Calculated properties

tetrataenite (FeNi) ((001) in-plane biaxial strain of +1%) was studied in EAM (force field), where its E_strain equals 0.984 meV/atom and its mean biaxial stress (tension positive) equals 1.453 GPa.

Within PBE+U, Li3Fe4ZnO8 in P-1 is found to have a mean atomic volume of 10 A^3/atom.

Within GFN1-xTB (tight binding), ordered Si₀.₅Ge₀.₅ in R-3m, #166 ((0001) in-plane biaxial strain of +2%) is found to have an E_strain of 8.761 meV/atom and a mean biaxial stress (tension positive) of 2.929 GPa.

Ag1 Br2 H1 Mg1 in P2/m, #10 was studied in MACE-MPA-0 (machine-learned potential), where its lowest Γ-point phonon frequency excluding acoustic modes (imaginary reported as negative) equals 12.97 1/cm.

Au2 In3 Sb1 in R3m, #160 was studied in GGA-PBE, where its calculated VBM–CBM gap equals 0.0 eV.

Within PET-OMat-S (machine-learned potential), ZrTi4N5 in R-3m (+1% uniaxial strain along [0001]) is found to have an E_strain of 1.040 meV/atom and a σ (uniaxial, tension positive) of 3.311 GPa.

Within vdW-DF-cx, In3GaN4 in P3m1 (+3.6% biaxial strain in the (10-10) plane) is found to have a mean atomic volume of 16 A^3/atom.

In4 N5 Y1 in Immm, #71 was studied in GGA-PBE, where its mean atomic volume equals 13 A^3/atom.

Within GW (G0W0 from PBE), ordered Sn₀.₂₅Si₀.₇₅ in P-4m2, #115 is found to have a calculated VBM–CBM gap of 0.6 eV.

S1 Se2 Sn4 Te1 in Pmm2, #25 ((001) in-plane biaxial strain of -2%) was studied in GGA-PBEsol, where its E_strain equals 7.673 meV/atom and its mean biaxial stress (tension positive) equals -2.232 GPa.

As1 B7 N6 in I-4m2, #119 was studied in SevenNet-l3i5 (machine-learned potential) (remark: doubtful: it relaxed to a cell whose proportions differ from the given one's by over 8%), where its K0 equals 296 GPa.

Cl1 In2 Sb1 in Pmn2₁, #31 (under uniaxial strain of -2% in the [010] direction) was studied in GGA-PBEsol, where its calculated minimum direct band gap equals 0.572 eV.